{"compound": "aqueous oxidation of the Ge-Ge bond of Ge(OGeH3)3-GeH3 (a cluster model of germanium under its native oxide) by peracetic acid", "system": "stepwise oxidation mechanism, 3 additional explicit waters, etchant concentration 1 mol/L", "method": "r2SCAN-D4/SMD//B3LYP-D4", "remark": "this method missed its lab check; the change with temperature is unreliable; B3LYP-D4 and ωB97M-V disagree, so the saddle may be misplaced; ωB97M-V's barriers for Ge and SiGe are far above those from measured etch rates", "log10 of the Eyring rate per bond in s⁻¹ (80 °C, 1 mol/L of etchant)": 1.1}
{"compound": "Nb-O bond breaking by HF2⁻(aq) in Nb2O5 modeled as a NbO(OH)2-ONbO(OH)2 cluster", "system": "3 added explicit waters, c(etchant) = 1 mol/L, via initial addition of the new group to the metal", "method": "LC-ωPBE-D3(BJ)/SMD//B3LYP-D4", "remark": "this method missed its lab check; the change with temperature is unreliable; rough, as its top isn't a saddle; the metal has fewer neighbors than in many solids, so may react far more easily than its film; the metal may hold too few waters; ωB97M-V's barriers on metals are below measured ones; forms with a further bridge, which can be much lower, were left out", "log10 of the Eyring rate per bond in s⁻¹ (80 °C, 1 mol/L of etchant)": 5.6}
{"compound": "Ge–Si oxidation by ClO⁻(aq) in SiGe modeled as the GeH(SiH3)(OH)-SiH3 cluster", "system": "stepwise oxidation mechanism, 3 additional explicit waters, etchant concentration 1 mol/L", "method": "PBE0-D3(BJ)/SMD//B3LYP-D4", "remark": "this method missed its lab check; the change with temperature is unreliable; only the oxidant's O transfer was searched, and its Cl transfer may be much faster; ωB97M-V's barriers for Ge and SiGe are far above those from measured etch rates", "log10 of the Eyring rate per bond in s⁻¹ (80 °C, 1 mol/L of etchant)": 5.0}
{"compound": "Si-O bond breaking by HF2⁻(aq) in SiO2 modeled as a SiF3-OSiF3 cluster", "system": "1 M etchant, 3 more waters treated explicitly, associative channel", "method": "PBE0-D3(BJ)/SMD//B3LYP-D4", "remark": "this method missed its lab check; the change with temperature is unreliable; rough, as its top isn't a saddle", "log10 of the Eyring rate per bond in s⁻¹ (80 °C, 1 mol/L of etchant)": 6.9}
{"compound": "Si-Cl scission by HF2⁻ (aq., Si(SiH3)3-Cl cluster for post-halogen-etch Si)", "system": "1 M etchant, 2 more waters treated explicitly, associative channel", "method": "r2SCAN-D4/SMD//B3LYP-D4", "remark": "this method missed its lab check; the change with temperature is unreliable; rough, as its top isn't a saddle", "log10 of the Eyring rate per bond in s⁻¹ (80 °C, 1 mol/L of etchant)": 8.5}
{"compound": "H3PO4-assisted aqueous hydrolysis of the B-N bond in the boron nitride cluster model B(NH2)2-NHB(NH2)2", "system": "1 M etchant, 3 more waters treated explicitly, associative channel", "method": "ωB97M-V/C-PCM//B3LYP-D4", "remark": "this method missed its lab check; the change with temperature is unreliable; probably overstates the barrier, as another protonated group would leave first", "log10 of the Eyring rate per bond in s⁻¹ (80 °C, 1 mol/L of etchant)": 3.6, "log10 of the Eyring rate per bond in s⁻¹ (160 °C, 1 mol/L of etchant)": 3.7}
{"compound": "F⁻-induced Si–O bond scission in the SiO2 model cluster SiF3-OSi(OH)3 in water", "system": "1 M etchant, 6 more waters treated explicitly, associative channel", "method": "PBE0-D3(BJ)/SMD//B3LYP-D4", "remark": "this method missed its lab check; the change with temperature is unreliable", "log10 of the Eyring rate per bond in s⁻¹ (80 °C, 1 mol/L of etchant)": 7.8}
{"compound": "the aqueous cleavage of the Si-H bond of SiH(SiH3)F-H (a cluster model of silicon) by OH⁻", "system": "3 further explicit waters, etchant at 1 mol/L, associative path", "method": "ωB97M-V/C-PCM//B3LYP-D4", "remark": "this method missed its lab check; the change with temperature is unreliable; another path, with a much lower barrier, may be taken instead; rough, as its top isn't a saddle", "log10 of the Eyring rate per bond in s⁻¹ (80 °C, 1 mol/L of etchant)": 6.2}
{"compound": "NH3-assisted hydrolysis of the Si–N bond in the silicon nitride cluster model Si(OH)2F-NHSiH3 in aqueous solution", "system": "1 M etchant, 3 more waters treated explicitly, associative channel", "method": "r2SCAN-D4/SMD//B3LYP-D4", "remark": "this method missed its lab check; the change with temperature is unreliable; ωB97M-V's Si-N barriers are far below those from measured etch rates", "log10 of the Eyring rate per bond in s⁻¹ (80 °C, 1 mol/L of etchant)": 6.5}
{"compound": "H3PO4-assisted aqueous hydrolysis of the Si-Si bond of Si(OH)2-Si on a cage edge, in a ten-atom silicon cluster model capped with H mimicking a (100) face", "system": "1 M etchant, 3 more waters treated explicitly, associative channel", "method": "ωB97M-V/C-PCM//B3LYP-D4", "remark": "this method missed its lab check; the change with temperature is unreliable", "log10 of the Eyring rate per bond in s⁻¹ (80 °C, 1 mol/L of etchant)": -2.7, "log10 of the Eyring rate per bond in s⁻¹ (160 °C, 1 mol/L of etchant)": -2.0}
{"compound": "the aqueous cleavage of the Al-N bond of AlCl2(H2O)-NH2 (a cluster model of AlN) by acid hydrolysis with H3O⁺", "system": "3 further explicit waters, etchant at 1 mol/L, hydrolysis", "method": "r2SCAN-D4/SMD//B3LYP-D4", "remark": "this method missed its lab check; the change with temperature is unreliable; the metal has fewer neighbors than in many solids, so may react far more easily than its film; the metal may hold too few waters; ωB97M-V's barriers on metals are below measured ones", "log10 of the Eyring rate per bond in s⁻¹ (80 °C, 1 mol/L of etchant)": 4.4, "log10 of the Eyring rate per bond in s⁻¹ (160 °C, 1 mol/L of etchant)": 5.0}
{"compound": "Ge–Si oxidation by ClO⁻(aq) in SiGe modeled as the GeH2(OH)-SiH3 cluster", "system": "stepwise oxidation mechanism, 3 additional explicit waters, etchant concentration 1 mol/L", "method": "ωB97M-V/C-PCM//B3LYP-D4", "remark": "this method missed its lab check; the change with temperature is unreliable; only the oxidant's O transfer was searched, and its Cl transfer may be much faster; ωB97M-V's barriers for Ge and SiGe are far above those from measured etch rates", "log10 of the Eyring rate per bond in s⁻¹ (80 °C, 1 mol/L of etchant)": 5.6}
{"compound": "Si-Si back-bond oxidation of corner Si(OH)-Si on an H-saturated Si10 cluster mimicking a (111) silicon face, by H2O2 and HCl in water", "system": "microsolvated by 3 additional waters, 1 M etchant with its components preassociated, oxidation via a stepwise route", "method": "r2SCAN-D4/SMD//B3LYP-D4", "remark": "this method missed its lab check; the change with temperature is unreliable", "log10 of the Eyring rate per bond in s⁻¹ (80 °C, 1 mol/L of preassociated etchant)": -0.7}
{"compound": "the aqueous cleavage of the Si-N bond of Si(NHSiH3)2F-NHSiH3 (a cluster model of silicon nitride) by water (helped by acetic acid)", "system": "3 further explicit waters, etchant at 1 mol/L, associative path", "method": "PBE0-D3(BJ)/SMD//B3LYP-D4", "remark": "this method missed its lab check; the change with temperature is unreliable; ωB97M-V's Si-N barriers are far below those from measured etch rates", "log10 of the Eyring rate per bond in s⁻¹ (80 °C, 1 mol/L of etchant)": 4.5}
{"compound": "the aqueous cleavage of the Si-Si bond of SiF3-Si(SiH3)2GeH3 (a cluster model of SiGe) by water", "system": "3 further explicit waters, in pure water, associative path", "method": "PBE0-D3(BJ)/SMD//B3LYP-D4", "remark": "this method missed its lab check; the change with temperature is unreliable", "log10 of the Eyring rate per bond in s⁻¹ (80 °C, in pure water)": 0.9, "log10 of the Eyring rate per bond in s⁻¹ (160 °C, in pure water)": 1.6}
{"compound": "HF-containing peracetic acid (aq) oxidation of the Si-Ge bond of Si(GeH3)3-GeH3 (SiGe cluster model)", "system": "microsolvated by 3 additional waters, 1 M etchant with its components preassociated, oxidation in a single step", "method": "r2SCAN-D4/SMD//B3LYP-D4", "remark": "this method missed its lab check; the change with temperature is unreliable; ωB97M-V's barriers for Ge and SiGe are far above those from measured etch rates", "log10 of the Eyring rate per bond in s⁻¹ (80 °C, 1 mol/L of preassociated etchant)": -2.7}
{"compound": "Si–Si bond oxidation by H2O2 in the presence of HCl in water (SiH(OH)2-SiH3 cluster model of Si)", "system": "microsolvated by 3 additional waters, 1 M etchant with its components preassociated, oxidation via a stepwise route", "method": "r2SCAN-D4/SMD//B3LYP-D4", "remark": "this method missed its lab check; the change with temperature is unreliable", "log10 of the Eyring rate per bond in s⁻¹ (80 °C, 1 mol/L of preassociated etchant)": 4.4}
{"compound": "oxidation of the Si-Si bond in the silicon cluster model SiH(SiH3)2-SiH3 by H2O2 in aqueous solution", "system": "no further explicit waters, etchant at 1 mol/L, one-step oxidation", "method": "LC-ωPBE-D3(BJ)/SMD//B3LYP-D4", "remark": "this method missed its lab check; the change with temperature is unreliable", "log10 of the Eyring rate per bond in s⁻¹ (80 °C, 1 mol/L of etchant)": -14.4}
{"compound": "aqueous cleavage of the Si-P bond of SiH2(OH)-PH2 (a cluster model of phosphorus-doped silicon) by acid hydrolysis with H3O⁺", "system": "with 3 extra water molecules treated explicitly, 1 mol L⁻¹ etchant, direct pathway involving no adduct", "method": "r2SCAN-D4/SMD//B3LYP-D4", "remark": "this method missed its lab check; the change with temperature is unreliable; probably too high, as the hydronium must stay beside the bond", "log10 of the Eyring rate per bond in s⁻¹ (80 °C, 1 mol/L of etchant)": 2.0, "log10 of the Eyring rate per bond in s⁻¹ (160 °C, 1 mol/L of etchant)": 2.3}
{"compound": "Zr-O bond breaking by H2PO4⁻(aq) in ZrO2 modeled as a Zr(OH)3-OZr(OH)3 cluster", "system": "3 added explicit waters, c(etchant) = 1 mol/L, via initial addition of the new group to the metal", "method": "r2SCAN-D4/SMD//B3LYP-D4", "remark": "this method missed its lab check; the change with temperature is unreliable; the metal has fewer neighbors than in many solids, so may react far more easily than its film; the metal may hold too few waters; ωB97M-V's barriers on metals are below measured ones; forms with a further bridge, which can be much lower, were left out", "log10 of the Eyring rate per bond in s⁻¹ (80 °C, 1 mol/L of etchant)": 6.7}
{"compound": "oxidation by H2O2(aq) combined with H3O⁺ of the gallium-phosphorus bond in the Ga(OH)2(H2O)-PH2 cluster used to model GaP", "system": "microsolvated by 3 additional waters, 1 M etchant with its components preassociated, oxidation via a stepwise route", "method": "ωB97M-V/SMD//B3LYP-D4", "remark": "this method missed its lab check; the change with temperature is unreliable; probably too high, as this functional overestimates saddles with a long O-O bond; the metal has fewer neighbors than in many solids, so may react far more easily than its film; the metal may hold too few waters; ωB97M-V's barriers on metals are below measured ones", "log10 of the Eyring rate per bond in s⁻¹ (80 °C, 1 mol/L of preassociated etchant)": -1.9}
{"compound": "HF-assisted oxidation by H2O2 in water of the Si-Ge bond in a SiH(OH)2-GeH3 cluster representing SiGe", "system": "microsolvated by 3 additional waters, 1 M etchant with its components preassociated, oxidation via a stepwise route", "method": "LC-ωPBE-D3(BJ)/SMD//B3LYP-D4", "remark": "this method missed its lab check; the change with temperature is unreliable; ωB97M-V's barriers for Ge and SiGe are far above those from measured etch rates", "log10 of the Eyring rate per bond in s⁻¹ (80 °C, 1 mol/L of preassociated etchant)": -3.6}
{"compound": "neutral Ge–O bond hydrolysis in Ge(OH)3–OGe(OH)3 (GeO2 cluster model) in water", "system": "extra explicit H2O: 4, medium: pure water, mechanism: associative", "method": "ωB97M-V/C-PCM//B3LYP-D4", "remark": "this method missed its lab check; the change with temperature is unreliable", "log10 of the Eyring rate per bond in s⁻¹ (80 °C, in pure water)": 2.1, "log10 of the Eyring rate per bond in s⁻¹ (160 °C, in pure water)": 1.7}
{"compound": "reaction of aqueous OH⁻ and N(CH3)4⁺ with Si(OSiH3)2(SiH3)-H that breaks its Si-H bond (a cluster representing the native oxide on silicon)", "system": "microsolvated by 3 additional H2O, c(preassociated etchant) = 1 mol/L, associative path", "method": "ωB97M-V/C-PCM//B3LYP-D4", "remark": "this method missed its lab check; the change with temperature is unreliable", "log10 of the Eyring rate per bond in s⁻¹ (80 °C, 1 mol/L of preassociated etchant)": 7.2}
{"compound": "the aqueous cleavage of the Si-N bond of Si(OH)3-N(SiH3)2 (a cluster model of silicon nitride) by H3PO4 with H3O⁺", "system": "3 further explicit waters, etchant at 1 mol/L, its parts already together, associative path", "method": "ωB97M-V/C-PCM//B3LYP-D4", "remark": "this method missed its lab check; the change with temperature is unreliable; ωB97M-V's Si-N barriers are far below those from measured etch rates", "log10 of the Eyring rate per bond in s⁻¹ (80 °C, 1 mol/L of preassociated etchant)": 3.1, "log10 of the Eyring rate per bond in s⁻¹ (160 °C, 1 mol/L of preassociated etchant)": 2.9}
{"compound": "the aqueous cleavage of the Si-Si bond of SiH(OSiH3)(SiH3)-SiH3 (a cluster model of silicon's native oxide) by water (helped by H3PO4)", "system": "3 further explicit waters, etchant at 1 mol/L, associative path", "method": "ωB97M-V/C-PCM//B3LYP-D4", "remark": "this method missed its lab check; the change with temperature is unreliable", "log10 of the Eyring rate per bond in s⁻¹ (80 °C, 1 mol/L of etchant)": -8.7, "log10 of the Eyring rate per bond in s⁻¹ (160 °C, 1 mol/L of etchant)": -6.8}
{"compound": "Si–H bond breaking in the silicon cluster model Si(SiH3)2(OH)–H by the F⁻ anion and NH4⁺ cation in aqueous solution", "system": "microsolvated by 3 additional H2O, c(preassociated etchant) = 1 mol/L, associative path", "method": "r2SCAN-D4/SMD//B3LYP-D4", "remark": "this method missed its lab check; the change with temperature is unreliable", "log10 of the Eyring rate per bond in s⁻¹ (80 °C, 1 mol/L of preassociated etchant)": 3.5}
{"compound": "Ge–Si oxidation by H2SO5(aq) in SiGe modeled as the Ge(OH)3-SiH3 cluster", "system": "microsolvated by 3 additional waters, 1 M etchant with its components preassociated, oxidation via a stepwise route", "method": "LC-ωPBE-D3(BJ)/SMD//B3LYP-D4", "remark": "this method missed its lab check; the change with temperature is unreliable; ωB97M-V's barriers for Ge and SiGe are far above those from measured etch rates", "log10 of the Eyring rate per bond in s⁻¹ (80 °C, 1 mol/L of preassociated etchant)": -0.5, "log10 of the Eyring rate per bond in s⁻¹ (130 °C, 1 mol/L of preassociated etchant)": 0.1}
{"compound": "aqueous cleavage of the Si-As bond of SiH2(OH)-AsH2 (a cluster model of arsenic-doped silicon) by water (helped by NH3)", "system": "1 M etchant, 3 more waters treated explicitly, associative channel", "method": "r2SCAN-D4/SMD//B3LYP-D4", "remark": "this method missed its lab check; the change with temperature is unreliable", "log10 of the Eyring rate per bond in s⁻¹ (80 °C, 1 mol/L of etchant)": 4.9}
{"compound": "the aqueous cleavage of the Sn-O bond of Sn(OH)3-OSn(OH)3 (a cluster model of SnO2) by water", "system": "3 further explicit waters, in pure water, hydrolysis", "method": "ωB97M-V/C-PCM//B3LYP-D4", "remark": "this method missed its lab check; the change with temperature is unreliable; the metal has fewer neighbors than in many solids, so may react far more easily than its film; the metal may hold too few waters; ωB97M-V's barriers on metals are below measured ones; forms with a further bridge, which can be much lower, were left out", "log10 of the Eyring rate per bond in s⁻¹ (80 °C, in pure water)": 5.6, "log10 of the Eyring rate per bond in s⁻¹ (160 °C, in pure water)": 6.8}
{"compound": "aqueous-phase Si–O bond cleavage by H2O in a Si(CH3)3-OH cluster model of low-k organosilicate glass", "system": "direct mechanism in pure water, no adduct, 3 extra explicit H2O", "method": "LC-ωPBE-D3(BJ)/SMD//B3LYP-D4", "remark": "this method missed its lab check; the change with temperature is unreliable", "log10 of the Eyring rate per bond in s⁻¹ (80 °C, in pure water)": -11.7, "log10 of the Eyring rate per bond in s⁻¹ (160 °C, in pure water)": -8.8}
{"compound": "Zr-O bond breaking by OH⁻(aq) in ZrO2 modeled as a ZrF3-OZr(OH)3 cluster", "system": "3 more waters included explicitly, 1 mol dm⁻³ etchant, proceeds by hydrolysis", "method": "LC-ωPBE-D3(BJ)/SMD//B3LYP-D4", "remark": "this method missed its lab check; the change with temperature is unreliable; the metal has fewer neighbors than in many solids, so may react far more easily than its film; the metal may hold too few waters; ωB97M-V's barriers on metals are below measured ones; forms with a further bridge, which can be much lower, were left out", "log10 of the Eyring rate per bond in s⁻¹ (80 °C, 1 mol/L of etchant)": 3.2}